DFT results

r²SCAN+rVV10 run on Si(100)-(2×1), with one Cl on each dimer atom, surface Cl atom (bonded to Hf of the adsorbate; 2.5 Å above the adsorbate-free surface's top heavy atom) beside reacted Hf(MeCp)2Me(OMe) (split into C13H17ClHfO (with Cl from the slab, with no bond to the surface) and CH3 (on Si)), coverage 0.42 per nm² (remark: other products may be lower) finished: surface–adsorbate Cl–Hf bond length = 2.43 angstrom